Simulation summary

The reaction Si-H* + aniline → Si-NHPh* + H2 on Si(100)-(2×1), with one OH and one H on each dimer, and every OH on the same side of the row (1.18 nm² cell, gas at 10 Pa) was studied in transition-state theory on r2SCAN+rVV10 (remark: this method missed its lab check on sticking probabilities; with estimated vibrations), where its log10 of the net rate per site in s⁻¹, ignoring competing reactions (150 °C) equals -13.9, its log10 of the net rate per site in s⁻¹, ignoring competing reactions (250 °C) equals -11.4, its log10 of the net rate per site in s⁻¹, ignoring competing reactions (350 °C) equals -9.7 and its log10 of the net rate per site in s⁻¹, ignoring competing reactions (450 °C) equals -8.4.
The reaction O-H* + Mo(C6H6)2 → O-Mo(C6H6)(C6H6·H)* on OH-terminated amorphous SiO2 (4.1 OH nm⁻²) (surface cell area 1.45 nm², p = 10 Pa) was studied in transition-state theory on rev-vdW-DF2//r2SCAN+rVV10 (remark: this method missed its lab check on sticking probabilities; a lower path may exist; a structure isn't fully relaxed; one patch of a glass that a learned potential made; the product can fall back, so it assumes a further step that takes 1 s; the slab has a lower form), where its log10 of the net rate per site in s⁻¹, ignoring competing reactions (150 °C) equals -3.7, its log10 of the net rate per site in s⁻¹, ignoring competing reactions (250 °C) equals -5.7, its log10 of the net rate per site in s⁻¹, ignoring competing reactions (350 °C) equals -7.0 and its log10 of the net rate per site in s⁻¹, ignoring competing reactions (450 °C) equals -8.0.
Within transition-state theory on optB88-vdW//r2SCAN+rVV10, the reaction O-[C4H12NSi]* + Ru(EtCp)2 → O-Ru(EtCp)* + [C4H12NSi]EtCp (Ru(EtCp)2 = bis(ethylcyclopentadienyl)ruthenium) at a full inhibitor layer of bis(dimethylamino)dimethylsilane (bound by SiMe2(NMe2)2 + H* → SiC4H12N* + C2H7N; 2.0 per nm²), less one molecule per cell, on β-Si3N4(0001) with surface group densities of 6.0 nm⁻² (OH) and 6.0 nm⁻² (NH) (surface cell area 1.50 nm², p = 10 Pa) (remark: not checked against measurements; from a constrained structure, not a true saddle; the final products' energy is unknown; the slab has a lower form; with estimated vibrations) is found to have a log10 of the net rate per site in s⁻¹, ignoring competing reactions (150 °C) of -60.3, a log10 of the net rate per site in s⁻¹, ignoring competing reactions (250 °C) of -47.8 and a log10 of the net rate per site in s⁻¹, ignoring competing reactions (350 °C) of -40.3.
The reaction Hf(NMe2)4 → C8H23HfN4* + H* (by C-H scission; Hf(NMe2)4 = tetrakis(dimethylamido)hafnium) at a full inhibitor layer of bis(dimethylamino)dimethylsilane (bound by SiMe2(NMe2)2 → SiC6H17N2* + ½ H2; 1.9 per nm²), less one molecule per cell, on bare Ru(0001) (1.57 nm² cell, gas at 10 Pa) was studied in transition-state theory on r2SCAN+rVV10 (remark: not checked against measurements; an unconfirmed saddle; assumes that the H is carried off; with estimated vibrations), where its log10 of the net rate per site in s⁻¹, ignoring competing reactions (150 °C) equals 3.5, its log10 of the net rate per site in s⁻¹, ignoring competing reactions (250 °C) equals 1.6 and its log10 of the net rate per site in s⁻¹, ignoring competing reactions (350 °C) equals 0.3.
The reaction Hf(NMe2)4 → Hf(NMe2)3* + NMe2* (Hf(NMe2)4 = tetrakis(dimethylamido)hafnium) at a full inhibitor layer of ethanol (bound by EtOH → C2H5O* + ½ H2; 6.7 per nm²) on pristine W(110) (surface cell area 1.48 nm², p = 10 Pa) was studied in transition-state theory on r2SCAN+rVV10 (remark: not checked against measurements; a higher saddle may lie on the way; a product has no bond to the surface, and might desorb; the inhibitors move aside, over an unknown barrier; the product can fall back, so it assumes a further step that takes 1 s; with estimated vibrations), where its log10 of the net rate per site in s⁻¹, ignoring competing reactions (150 °C) equals -44.5, its log10 of the net rate per site in s⁻¹, ignoring competing reactions (250 °C) equals -38.5 and its log10 of the net rate per site in s⁻¹, ignoring competing reactions (350 °C) equals -35.5.
The reaction O-H* + benzaldehyde → O-(benzaldehyde·H)* on amorphous Al2O3 with 7.2 OH per nm² (1.11 nm² cell, gas at 10 Pa) was studied in transition-state theory on r2SCAN+rVV10 (remark: this method missed its lab check on sticking probabilities; a higher saddle may lie on the way; no saddle was found; one patch of a glass that a learned potential made; other bonds change too; the path is probably at a poor site; the product can fall back, so it assumes a further step that takes 1 s; the slab has a lower form), where its log10 of the net rate per site in s⁻¹, ignoring competing reactions (150 °C) equals -5.7, its log10 of the net rate per site in s⁻¹, ignoring competing reactions (250 °C) equals -7.5, its log10 of the net rate per site in s⁻¹, ignoring competing reactions (350 °C) equals -8.8 and its log10 of the net rate per site in s⁻¹, ignoring competing reactions (450 °C) equals -9.7.
Within transition-state theory on r2SCAN+rVV10, the reaction [C4H3S]* + Ru(tmm)(CO)3 → [C4H3S]Ru(tmm)(CO)2* + CO (Ru(tmm)(CO)3 = tricarbonyl(trimethylenemethane)ruthenium) at a full inhibitor layer of thiophene (bound by thiophene → C4H3S* + ½ H2; 3.9 per nm²) on clean TiN(100) (surface cell area 1.78 nm², p = 10 Pa) (remark: not checked against measurements; with estimated vibrations) is found to have a log10 of the net rate per site in s⁻¹, ignoring competing reactions (150 °C) of -15.2, a log10 of the net rate per site in s⁻¹, ignoring competing reactions (250 °C) of -12.8 and a log10 of the net rate per site in s⁻¹, ignoring competing reactions (350 °C) of -11.1.
Within transition-state theory on HSE06-D3(BJ)//r2SCAN+rVV10, the reaction O-H* + HfI4 → O-HfI3* + HI at a full inhibitor layer of butylphosphonic acid (bound by BuPO3H2 + OH* → PC4H10O3* + H2O; 3.3 per nm²), less one molecule per cell, on OH-terminated amorphous HfO2 (6.7 OH nm⁻²) (surface cell area 1.19 nm², p = 10 Pa) (remark: not checked against measurements; from a constrained structure, not a true saddle; one patch of a glass that a learned potential made; the products lie above the transition state; with estimated vibrations) is found to have a log10 of the net rate per site in s⁻¹, ignoring competing reactions (150 °C) of -1.1, a log10 of the net rate per site in s⁻¹, ignoring competing reactions (250 °C) of 1.9 and a log10 of the net rate per site in s⁻¹, ignoring competing reactions (350 °C) of 3.6.